r2SCAN+rVV10 predicts that P63/mmc ZrNi3(10-11) on R-3m Th3N4(0001) has a minimum atom–atom distance between film and substrate of 1.93 Å and an interface dipole (ID) of 1.26 eV.
r²SCAN predicts that Sc3AlO6 [R3, no. 146] has a magnetization M of 0.0 μB per atom.
r²SCAN gives Sr3Hf on top of HfO2 (remark: a learned potential made the glass; this method failed a lab check: effective work function on HfO₂) an effective work function of 3.20 eV.
r2SCAN, for its lowest face gives Zr3Pd4Bi4 [I-42m, no. 121] a surface energy of 1.13 J/m2 and a surface IP of 3.93 eV.